First-principles data

Calculations on RaCaScSbO6 (F-43m) with hybrid DFT (HSE06) yield a lattice parameter a of 8.155 Å, a calculated density of 6.476 g/cm3 and a mean nearest-neighbor separation of 2.174 Å.